* amorphous HfO2 film surface with an areal OH density of 6.7/nm², trichloro(cyclopentadienyl)hafnium adsorbed on a full inhibitor layer of acetylacetone (enol) (bound by Hacac + OH* → C5H7O2* + H2O; 3.3 per nm²), supercell area 1.19 nm², p_gas = 10 Pa: transition-state theory on r²SCAN+rVV10 (remark: not checked against measurements; one patch of a glass that a learned potential made; with estimated vibrations) log10 of the equilibrium fractional coverage by the intact molecule, ignoring reactions (250 °C) -9.2